Computed values

When SrPtSbAs (P-1) is calculated with r²SCAN (remark: doubtful: it includes the strain energy of another functional's geometry), the E_f is -0.87 eV atom⁻¹.
When Al2Se3S2 (Cm) (+2% uniaxial strain along [010]) is calculated with PET-OMAD-S+D3(BJ) (machine-learned potential), the average volume per atom is 20.9 Å3/atom.
When Cd5ZnS3Se3 (P3m1) (-2.25% biaxial strain in the (10-10) plane) is calculated with GGA-PBEsol, the effective mass of electrons is 0.09 m_e.
When C14H8Fe2N6O4S4 (P-1) (at 2 GPa) is calculated with r2SCAN+D3(BJ), the calculated E_gap is 1.62 eV.
We ran AM05 on Ag4CuCl5 (R3m) (+0.8% biaxial strain in the (0001) plane) and found that its calculated E_gap is 0.64 eV.
When In3AlN2Sb2 (Cm) is calculated with r²SCAN, the average volume per atom is 22.4 Å3/atom.
We ran LDA+U on CaCo3SiGe3O12 (R-3) (remark: doubtful) and found that its directionally averaged hole effective mass (harmonic mean) is 4.408 m_e.
When CuInSn2O6 (R3) is calculated with MACE-MPA-0 (machine-learned potential), the average volume per atom is 12.8 Å3/atom.
When Li2BaCrO4 (I-42m) (spins up-down-up-down) is calculated with r2SCAN+SOC, the maximum local spin moment is 1.810 Bohr magnetons, the largest orbital moment magnitude on any atom is 0.028 Bohr magnetons and the total energy with respect to the solution started from parallel spins is -0.769 meV per Cr atom.
We ran HSE on CoCu3 (Cmcm) (↑↑↓↓) (remark: doubtful: the result may owe much to the strain of another method's geometry) and found that its energy relative to the state initialized with parallel spins is -17.51 meV per Co atom.
When CuAl6 (C2/m) (at 15 gigapascals) is calculated with HSE, the near-Fermi-level density of states (DOS, window half-width ≈ 0.2 eV) is 0.243 states/eV per atom.
When CrRhNi6 (Fmmm) is calculated with GAM, the near-Fermi-level density of states (DOS, window half-width ≈ 0.2 eV) is 1.772 states/eV per atom, the near-E_F spin polarization is -18.48 % and the maximum local spin moment is 2.184 Bohr magnetons.
We ran DD-r2SCANH on Cs2CdTiO4 (I-4) and found that its calculated E_gap is 6.24 eV.
We ran MACE-MPA-0+D3(BJ) (machine-learned potential) on MgGeO3 (P2_1/m) (+3% [010] uniaxial strain, lateral dimensions fixed) and found that its energy relative to the unstrained structure is 8.735 meV per atom and its uniaxial stress (+ tensile, − compressive) is 7.448 GPa.
We ran HSE on Mg3Pb4S7 (R-3m) and found that its average volume per atom is 22.5 Å3/atom.
When In3Al2B3P8 (P222) (+2% biaxial strain in the (010) plane, other dimensions held) is calculated with LDA, the calculated lowest direct bandgap is 0.645 eV.
When Rb3OsSe4 (I4/mmm) is calculated with SCAN+rVV10, the near-Fermi-level density of states (DOS, window half-width ≈ 0.2 eV) is 0.384 states/eV per atom, the near-E_F spin polarization is 5.26 % and the maximum local spin moment is 1.076 Bohr magnetons.
We ran r2SCAN+D3(BJ) on NbS2 (R-3m) (-1.2% (0001) biaxial strain) and found that its lattice strain Δd/d_0 of the (0001) planes is 0.479 %.
When YAlO2S (P4mm) (-1.2% (001) biaxial strain) is calculated with PBE0, the strong-absorption onset (α = 10 μm⁻¹) is 6.251 eV, the reflectance (589 nm) is 11.51 %, the index of refraction at 589 nm is 2.027, the optical constant k at λ = 589 nm is 0.000, the index of refraction at 193 nm is 2.813 and the optical constant k at λ = 193 nm is 0.308.
When ordered Hf0.5Zr0.5Pd3 (P4/mmm) is calculated with PET-OMat-S (machine-learned potential), the E_f is -0.84 eV atom⁻¹.
We ran PET-OMat-S (machine-learned potential) on CuFe8Pt (Cmmm) and found that its E_f is 0.00 eV atom⁻¹.
We ran r2SCAN+D3(BJ) on C2MgN2Se2 (P21/c) (at 1.5 GPa) and found that its directionally averaged hole effective mass (harmonic mean) is 0.857 m_e.
When RuNi7Ge4 (P-3m1) is calculated with GGA-PBEsol, the average volume per atom is 11.7 Å3/atom.
We ran PET-OMat-S (machine-learned potential) on Zr3NbAl2C2 (P3m1) (+2% biaxial strain in the (0001) plane) and found that its energy relative to the unstrained structure is 11.47 meV per atom and its average in-plane normal stress (+ tensile, − compressive) is 5.296 GPa.
When tellurobismuthite (Bi2Te3) (+2.4% uniaxial strain parallel to [0001]) is calculated with rVV10, the directionally averaged hole effective mass (harmonic mean) is 0.119 m_e, the energy relative to the unstrained structure is 1.788 meV per atom and the uniaxial stress (+ tensile, − compressive) is 0.644 GPa. Experiment gives unstrained Bi2Te3 (R-3m) a hole mass of 0.2 m_e (300 K).
When SbAlAs2 (P3m1) is calculated with r²SCAN, the volumetric mass density is 4.238 g/cm³, the mean distance to the closest neighbouring atom is 2.530 Å, the unit-cell edge length a is 3.973 Å, the c-axis lattice parameter is 8.558 Å and the Sb-site bond length averaged over the 4 nearest neighbours is 2.989 Å.
When AuGa4Sb (R-3m) is calculated with PET-MAD-S 1.6 (machine-learned potential), the average volume per atom is 21.6 Å3/atom.
We ran GFN1-xTB (tight binding) on YGa3N4 (Pmm2) and found that its average volume per atom is 12.1 Å3/atom.
When L12 TiPd3 (-1.2% (111) biaxial strain) is calculated with mBEEF (remark: doubtful: the average over energy may be far from the value at the Fermi level itself, and can even change the other way), the near-Fermi-level density of states (DOS, window half-width ≈ 0.2 eV) is 0.376 states/eV per atom and the average band velocity magnitude at E_F is 2.610 10⁵ m/s.
When Tl2AgSb (Amm2) (at 1 gigapascals) is calculated with HSE, the near-Fermi-level density of states (DOS, window half-width ≈ 0.2 eV) is 0.244 states/eV per atom and the average band velocity magnitude at E_F is 9.182 10⁵ m/s.
We ran PET-OMat-S (machine-learned potential) on IrCu5 (R32) and found that its incompressibility is 169 GPa.
We ran r²SCAN on CdZn4Se4Te (R3m) (-1% (0001) biaxial strain) and found that its energy relative to the unstrained structure is 1.830 meV per atom and its average in-plane normal stress (+ tensile, − compressive) is -1.116 GPa.